DFT results

Formula; Symmetry; System; Functional; Remark; Highest optical phonon frequency at Γ [1/cm]
ordered GeS0.5Se0.5; -; sheet; r²SCAN; "doubtful: it relaxed to a cell whose proportions differ from the given one's by over 8%; without LO-TO splitting"; 325
Cs2ClBr; P4/mmm; +3% biaxial strain in the (001) plane, other dimensions held; GGA-PBEsol; without LO-TO splitting; 79
ordered GaTe0.5Se0.5; No. 186; biaxial ε∥ = +3%, (0001) plane; PBE+D3(BJ); without LO-TO splitting; 278
YGaN2; R-3m; -; PET-MAD-S 1.6 (machine-learned potential); without LO-TO splitting; 626